{"compound": "WCu5", "space_group": "P6322, #182", "system": "at 3 GPa", "method": "r²SCAN", "a-axis length [Å]": 4.446, "lattice parameter c [Å]": 8.530, "mass density [g cm⁻³]": 11.41, "mean nearest-neighbour distance [Å]": 2.552, "minimum first-shell distance around W [Å]": 2.567, "distance from tungsten to the furthest atom in its first coordination sphere [Å]": 2.602}
{"compound": "marcasite iron ditelluride", "system": "+2% uniaxial strain along [010]", "method": "PBE", "a-axis length [Å]": 5.239, "unit-cell parameter b [Å]": 6.382, "lattice parameter c [Å]": 3.887, "mass density [g cm⁻³]": 7.947, "mean nearest-neighbour distance [Å]": 2.571, "minimum first-shell distance around Te [Å]": 2.571, "observed": "FeTe2 (ε, oP6, Pnnm): a = 5.26 Å (on the paper's own axes); unstrained FeTe2 (frohbergite, Pnnm): density = 8.067 g/cm³ (calculated from X-ray cell)"}
{"compound": "NbVNi6", "space_group": "C2/m, #12", "system": "-1% uniaxial strain along [001]", "method": "PBEsol", "a-axis length [Å]": 8.076, "unit-cell parameter b [Å]": 3.553, "lattice parameter c [Å]": 6.995, "mass density [g cm⁻³]": 9.100, "mean nearest-neighbour distance [Å]": 2.466, "minimum first-shell distance around Nb [Å]": 2.540}
{"compound": "Cd4SeS3", "space_group": "P-43m, #215", "method": "r²SCAN", "a-axis length [Å]": 5.941, "mass density [g cm⁻³]": 4.947, "mean nearest-neighbour distance [Å]": 2.563}
{"compound": "Ta2Mo4CN5", "space_group": "P3m1, #156", "method": "PBE", "a-axis length [Å]": 2.897, "lattice parameter c [Å]": 17.27, "mass density [g cm⁻³]": 10.95, "mean nearest-neighbour distance [Å]": 2.192, "minimum first-shell distance around Ta [Å]": 2.211, "distance from tantalum to the furthest atom in its first coordination sphere [Å]": 2.239}
{"compound": "B20 cobalt monosilicide", "method": "PBEsol", "a-axis length [Å]": 4.387, "mass density [g cm⁻³]": 6.847, "mean nearest-neighbour distance [Å]": 2.298, "observed": "a = 4.433 Å (single crystal, X-ray diffraction), density = 6.571 g/cm³ (FeSi type, X-ray)"}
{"compound": "La3GdPt4Bi4", "space_group": "P-43m, #215", "method": "PBE", "a-axis length [Å]": 6.929, "mass density [g cm⁻³]": 10.93, "mean nearest-neighbour distance [Å]": 2.979, "minimum first-shell distance around Gd [Å]": 2.935, "distance from gadolinium to the furthest atom in its first coordination sphere [Å]": 2.935}
{"compound": "Na6BiAs", "space_group": "P4/mmm, #123", "method": "PBE", "a-axis length [Å]": 5.242, "lattice parameter c [Å]": 7.511, "mass density [g cm⁻³]": 3.394, "mean nearest-neighbour distance [Å]": 3.194}
{"compound": "ZrHfO4", "space_group": "P-4m2, #115", "system": "at 3 GPa", "method": "PBE", "a-axis length [Å]": 3.590, "lattice parameter c [Å]": 5.208, "mass density [g cm⁻³]": 8.253, "mean nearest-neighbour distance [Å]": 2.071, "minimum first-shell distance around Zr [Å]": 2.076, "distance from zirconium to the furthest atom in its first coordination sphere [Å]": 2.076}
{"compound": "In2AlGaSe2Te2", "system": "free-standing 2D crystal", "method": "PBEsol", "a-axis length [Å]": 3.999, "unit-cell parameter b [Å]": 6.944, "mean nearest-neighbour distance [Å]": 2.573, "vertical distance between the top and bottom atoms [Å]": 5.250}
{"compound": "In4S3Te3", "space_group": "Cm, #8", "system": "-1% biaxial strain in the (100) plane", "method": "PBE+D3(BJ)", "a-axis length [Å]": 19.28, "unit-cell parameter b [Å]": 3.994, "lattice parameter c [Å]": 6.949, "mass density [g cm⁻³]": 5.875, "mean nearest-neighbour distance [Å]": 2.612, "minimum first-shell distance around S [Å]": 2.466}
{"compound": "Mg5Eu9Ni4", "space_group": "P4/mmm, #123", "method": "PBE+U", "a-axis length [Å]": 11.45, "lattice parameter c [Å]": 3.963}